When the recoil ejection of N from the surface of NH₂- and NH-containing a-Si₃N₄ in a rearranged atomic configuration (T = 0 K, cell area A = 1.16 nm², E_recoil = 11.79 eV, outward and ⊥ surface, N bound to 3 substrate Si atoms, height −2.80 Å relative to the topmost atom, single trajectory) is calculated with r2SCAN molecular dynamics (remark: a learned potential made the glass), the peak retarding force on the recoiling nitrogen atom is 8.88 eV/Å, the height gained by the nitrogen atom at the force maximum is 0.98 angstrom, the emission angle with respect to the normal at the moment the nitrogen escapes the surface is 16 °, the in-plane kinetic energy of N on leaving the surface is 0.05 eV, the kinetic energy in the slab upon escape of the nitrogen atom is 1.32 eV and the max. displacement in the slab as the N gets clear is 1.57 angstrom.